| Formula | Case | Method | Remark | Activation barrier for ferroelectric switching [meV per formula unit] | Energy difference between the reversed and initial states at fixed dopant positions [meV per formula unit] | c-axis spontaneous polarization, half the polarization change on switching [μC/cm2] |
|---|---|---|---|---|---|---|
| polar o-HfO2 with 6.25% of the cations replaced by Ce | (001) film, 0% biaxial strain, Hf30Ce2O64 SQS cell, homogeneous polarization switching with polar and spacer layers interchanged | r²SCAN+rVV10 | not checked against measurements | 74.9 | 0.0 | 51.6 |